Simulation summary

We ran r²SCAN+rVV10 on TiI4 adsorbed on amorphous Si3N4 with 4.3 NH2 and 4.3 NH per nm² (1.16 nm² cell) (remark: one patch of a glass that a learned potential made; the slab has a lower form) and found that its minimum interatomic distance between Ti of the adsorbed molecule and N of the substrate surface is 2.09 Å, its percentage elongation of the most stretched Ti-I bond of the adsorbate is 7 % and its Bader net charge of the adsorbate is -0.13 e.